Calculated properties

NbK3O2S2 in Fmm2
functional: r2SCAN + SOC
spin-orbit-induced spin splitting in the valence band: 0.00 meV
SOC-induced conduction-band spin splitting: 0.00 meV

Ta2O5 in C2
functional: r2SCAN + SOC
spin-orbit-induced spin splitting in the valence band: 0.00 meV
SOC-induced conduction-band spin splitting: 7 meV
conduction-band spin-splitting constant α: 0.19 eV Å